According to r²SCAN+rVV10 with HSE06 band edges, the point defect Bi_{N} in Bi1 Ca2 N1 Sr1 (space group P4/mmm) (in the growth that favours it most) has a midgap formation energy of 4.59 eV.
According to r²SCAN with HSE06 band edges, the point defect C_{P} in In1 P3 Si1 (space group Pnma) (site 4c at 0.13 0.25 0.1, in the growth that favours it most) has a midgap formation energy of 1.84 eV.
At the r²SCAN+rVV10 with HSE06 band edges level, the point defect Mg_{Cu} in Cu2 Ge1 S1 Te3 Zn1 (space group Cm) (in the growth that favours it most) shows a midgap formation energy of 0.93 eV.
According to r²SCAN with HSE06 band edges, the point defect V_{La} in F1 La3 Mo4 O16 (space group P-1) (site 2i at 0.11 0.16 0.24, in the growth that favours it most) has a midgap formation energy of 3.45 eV.
According to r²SCAN with HSE06 band edges, the point defect V_{Ga} in Ga1 N4 P1 Zn2 (space group I-4) (in equilibrium with the phases into which the crystal would decompose) has a midgap formation energy of 6.15 eV.
According to r²SCAN with HSE06 band edges, La on Sr's site in Sr2Sc2(B2O5)(BO3)2 (space group P-1) (in the growth that favours it most) (remark: further charges may be stable) has a midgap formation energy of -0.21 eV.
According to r²SCAN with HSE06 band edges, interstitial H in Al2Si2O7 (space group C2/c) (in the growth that favours it most) has a midgap formation energy of 1.34 eV.
According to r²SCAN+rVV10 with HSE06 band edges, the point defect Li_{Zn} in leiteite (ZnAs2O4) (in the growth that favours it most) (remark: further charges may be stable) has a midgap formation energy of 0.39 eV.
According to r²SCAN with HSE06 band edges, the point defect O_{i} in Cr1 Mg1 O4 (space group Cmcm) (in equilibrium with the phases into which the crystal would decompose) has a midgap formation energy of 2.76 eV.
At the r²SCAN with HSE06 band edges level, N vacancy in MoN2 (space group P63/mmc) (in equilibrium with the phases into which the crystal would decompose) shows a midgap formation energy of 2.40 eV.
According to r²SCAN with HSE06 band edges, interstitial F in GaAlF6 (space group R-3) (in the growth that favours it most) has a midgap formation energy of 2.41 eV.
At the r²SCAN+rVV10 with HSE06 band edges level, the point defect C_{As} in orthorhombic SiAs2 (space group Pbam) (site 4h at 0.05 0.89 0.5, in the growth that favours it most) shows a midgap formation energy of 1.81 eV.
At the r²SCAN+rVV10 with HSE06 band edges level, the point defect Se_{i} in Bi2 O2 Se1 (space group C2/c) (in the growth that favours it most) (remark: further charges may be stable) shows a midgap formation energy of 1.63 eV.
At the r²SCAN with HSE06 band edges level, the point defect Fe_{Ga} in Ag1 Ga1 Ge1 S4 (space group I-4) (in the growth that favours it most) (remark: further charges may be stable) shows a midgap formation energy of 0.30 eV.
At the r²SCAN with HSE06 band edges level, the point defect V_{O} in Mg2 O4 Ti1 (space group P4122) (site 8d at 0.03 0.26 0.75, in the growth that favours it most) (remark: further charges may be stable) shows a midgap formation energy of -0.45 eV.
According to r²SCAN+rVV10 with HSE06 band edges, F on S's site in Hf2TeS6 (space group C2/m) (site 4i at 0.49 0 0.74, in the growth that favours it most) (remark: further charges may be stable) has a midgap formation energy of 0.83 eV.